Formula  System  Functional  Remark  Calculated bandgap (counting any defect levels) [eV]
wurtzite ZnO with Li on 4.17% of the cation sites and compensating vacancies on 2.08% of the O sites  stress-free, one quasi-random Zn46Li2O47 cell  DFT-PBEsol  the same calculation in HSE06 missed its lab check  0.75
Sc+P co-substituted HfO2 with the tetragonal P42/nmc structure (cation-site fractions: 6.25% Sc, 6.25% P)  cell and ions relaxed to zero stress, single Hf28Sc2P2O64 SQS cell  HSE06 on r2SCAN+rVV10 geometries  not checked against measurements; the tetragonal cell is distorted, and is tetragonal only on average  6.14